Calculated properties

Task: estimate the DFT (r2SCAN) result for monoclinic O2 Sc1 Te1 Y1 [P2_1/m] (temp. 300 K).
Answer: a-axis lattice thermal conductivity 4.4 W m⁻¹ K⁻¹, lattice thermal conductivity along [010] 8.7 W m⁻¹ K⁻¹ and lattice thermal conductivity along [001] 6.2 W m⁻¹ K⁻¹